Simulation summary

## a bilayer of H-WSTe (S-W-Te from the bottom) in AbA BaB stacking, sites lettered from the bottom, anions in capitals
HSE06 on r2SCAN+rVV10 geometries results
remark: not checked against measurements
vacuum-aligned VBM at Γ (upper-side vacuum): -3.210 eV
VBM weight on layer 1 from the bottom: 98 %
VBM weight on layer 2 from the bottom: 2 %
CBM at K vs. vacuum (top surface): -2.908 eV
projected weight of the lowest-energy conduction band state on layer 1 from the bottom: 0.00 %
projected weight of the lowest-energy conduction band state on layer 2 from the bottom: 100 %

## bilayer of GaSe-type GaInS2 (S-In-Ga-S from the bottom) on PtSe2 in AbC BaaB stacking, site order bottom to top, uppercase = anion, coherently strained layers
rev-vdW-DF2 results
remark: not checked against measurements
VBM relative to the vacuum level above: -5.468 eV
E$_{CBM}$ w.r.t. the vacuum above the top surface: -4.392 eV

## a bilayer of α-In2Se3-type Al2Se3 (fourfold side down) in AbBcA CaAbC stacking, sites lettered from the bottom, anions in capitals
rev-vdW-DF2 results
remark: not checked against measurements; rough, as the gap is nearly or fully closed
VBM relative to the vacuum level above: -6.632 eV
E$_{CBM}$ w.r.t. the vacuum above the top surface: -6.549 eV

## a bilayer of PtSSe (S-Pt-Se from the bottom) on HfS2 in AbC AcB stacking, sites lettered from the bottom, anions in capitals, strained to a common lattice
rev-vdW-DF2 results
remark: not checked against measurements
VBM relative to the vacuum level above: -5.583 eV
E$_{CBM}$ w.r.t. the vacuum above the top surface: -4.715 eV

## H-MoSTe stacked AbA BcB on a MoSe$_2$ layer, its Te side down and S side up (Te-Mo-S), site order bottom to top, uppercase = anion, coherently strained layers
rev-vdW-DF2 with spin-orbit coupling results
remark: not checked against measurements
VBM relative to the vacuum level above (at 0.06 of the way from Γ to K): -6.155 eV
VBM weight on layer 1 from the bottom: 2 %
VBM weight on layer 2 from the bottom: 98 %
CBM at K vs. vacuum (top surface): -5.468 eV
projected weight of the lowest-energy conduction band state on layer 1 from the bottom: 100 %
projected weight of the lowest-energy conduction band state on layer 2 from the bottom: 0.00 %

## bilayer of MoSiGeN4 (N-Ge-N-Mo-N-Si-N from the bottom) on MoSiGeN4 (N-Si-N-Mo-N-Ge-N from the bottom) in AbBcBbA BaAcAaB stacking, stacking listed bottom to top, anions in uppercase
DFT-LDA results
remark: not checked against measurements
VBM relative to the vacuum level above: -5.245 eV
E$_{CBM}$ w.r.t. the vacuum above the top surface: -4.037 eV

## a parallel bilayer of CdI2-type ZnCl2 on HfS2 in AbC BcA stacking, sites lettered from the bottom, anions in capitals, strained to a common lattice
optB86b-vdW results
remark: not checked against measurements
VBM relative to the vacuum level above: -6.362 eV
E$_{CBM}$ w.r.t. the vacuum above the top surface: -5.289 eV

## 1T-CdI$_2$ bilayer in the AA (AbC AbC) configuration, stacking listed bottom to top, anions in uppercase
HSE06 on r2SCAN+rVV10 geometries results
remark: not checked against measurements
valence-band maximum (VBM) aligned to the vacuum above the slab (at a fraction 0.18 of the Γ→M line): -6.905 eV
VBM weight on layer 1 from the bottom: 50 %
VBM weight on layer 2 from the bottom: 50 %
conduction band edge at M with respect to the vacuum level above the slab: -3.575 eV
projected weight of the lowest-energy conduction band state on layer 1 from the bottom: 50 %
projected weight of the lowest-energy conduction band state on layer 2 from the bottom: 50 %